Calculated properties

HISS run on rutile-type MoO2(1 1 0) slab, 3.5 Å film (remark: doubtful) finished: E_vac − E_CBM = 5.65 eV
WC run on Ga2InP3(1 0 0) slab [C2], 17.7 Å film finished: E_vac − E_CBM = 3.97 eV
DFT-LDA run on Zn3Cd2S4Se(1 0 0) slab [Imm2], 7.9 Å film finished: E_vac − E_CBM = 4.22 eV
HISS+SOC run on Bi2SeO6(1 1 0) slab [Ccce], 10.7 Å film finished: E_vac − E_CBM = 3.79 eV
DFT-LDA run on AlPS4 [C2/m], two-dimensional (2D) nanosheet, 3 layers finished: E_vac − E_CBM = 4.25 eV
WC run on AlInPAs(1 0 0) slab [Pmn21], 8.2 Å film finished: E_vac − E_CBM = 4.03 eV
revTPSS run on Ba2AuO2I [R-3m], (11-20) surface, 8.7 Å film finished: E_vac − E_CBM = 1.41 eV
DFT (r2SCAN) run on NbFrF6(11-20) slab [R-3], 8.1 Å film finished: E_vac − E_CBM = 3.83 eV
AM05 run on CuMgAs(11-20) slab [P3m1], 4.1 Å film finished: E_vac − E_CBM = 3.78 eV
hybrid DFT (HSE06) run on Al3PAs2 [I-4m2], (100) surface, 7.9 Å film finished: E_vac − E_CBM = 4.14 eV
hybrid DFT (HSE06) run on BeLiAs(11-20) slab [P63mc], 9.6 Å film finished: E_vac − E_CBM = 3.06 eV
EV93 run on SnPb4S3Se2(1 0 0) slab [Imm2], 8.4 Å film finished: E_vac − E_CBM = 2.87 eV
rMS-RPBEl run on ordered Cd0.5Zn0.5S(1 1 0) slab [I-42d], 7.9 Å film finished: E_vac − E_CBM = 3.59 eV
DFT (PBEsol) run on CsIF(1 1 0) slab [I4/mmm], 9.3 Å film finished: E_vac − E_CBM = 3.02 eV
HISS run on ScNa2O6I(11-20) slab [R-3], 8.2 Å film finished: E_vac − E_CBM = 4.94 eV
DFT (PBEsol) run on Al3InAs3Sb(11-20) slab [P3m1], 6.2 Å film finished: E_vac − E_CBM = 4.50 eV